Q: What does LAK give for a trigonal AlGaInP3(11-20) slab [P3m1] (8.0-Å-thick slab)?
A: The EA is 3.90 eV.